Formula; Space group; Theory; Remark; Result
Sc2PtGa3 intermetallic; P3m1; r2SCAN; -; "shear modulus 44.4 GPa; Young's modulus of elasticity 116 GPa; lateral contraction ratio ν 0.30; mass per unit volume 7.62 g/cm³; hydrostatic bulk modulus 90.7 GPa; universal anisotropy index A^U 0.87"
Pd4In3 intermetallic; R-3; r2SCAN; metallic, and in good metals electrons carry most of the heat; "B/G ratio 6.19; longitudinal wave velocity 3.80 km/s; transverse speed of sound 1.38 km/s; v_m 1.57 km/s; Θ_D 182 K; lower limit of lattice thermal conductivity 0.55 W m-1 K-1"
NdPt2B; P6222; r2SCAN; -; "imaginary part of the interband dielectric function at 0.5 eV 31; imaginary part of the interband dielectric function at 0.75 eV 37; imaginary part of the interband dielectric function at 1 eV 39; imaginary part of the interband dielectric function at 1.25 eV 32; imaginary part of the interband dielectric function at 1.5 eV 27; imaginary part of the interband dielectric function at 2 eV 18"
calcium silver germanide CaAg2Ge2; I4/mmm; r2SCAN; -; electronic DOS at the Fermi energy 0.27 per eV per atom
calcium ruthenium nitride Ca6RuN5; Cmcm; r2SCAN; -; "density of states effective mass for electrons 7.9 m_0; electron effective density of states (Nc) at room temperature 5.6e+20 cm⁻³; separation between the lowest conduction band and the next one of the same spin 0.09 eV; effective mass (holes) 15 m_0; valence band DOS mass 13 m_0; effective density of states in the valence band at room temperature 1.1e+21 cm⁻³"
FrIF4; I4/mcm; r2SCAN; -; "F-site V_zz 15.0 ×10²¹ V/m²; EFG asymmetry (F) 0.25"
barium iron nitride Ba3Fe3N5; P-1; r2SCAN; -; "stiffness matrix element C44 48.2 GPa; stiffness matrix element C55 33.0 GPa; stiffness matrix element C66 27.5 GPa; stiffness matrix element C14 -5.3 GPa; stiffness matrix element C15 4.5 GPa; stiffness matrix element C16 9.0 GPa"
Zr2IrCu intermetallic; P2_1/m; r2SCAN; -; "electron occupation of the 4d subshell per zirconium atom 3.1; mean energy of the filled zirconium 4d states measured from the Fermi level -2.42 eV; electron occupation of the 5d subshell per iridium atom 8.0; mean energy of the filled iridium 5d states measured from the Fermi level -3.25 eV; electron occupation of the 3d subshell per copper atom 9.6; mean energy of the filled copper 3d states measured from the Fermi level -3.52 eV"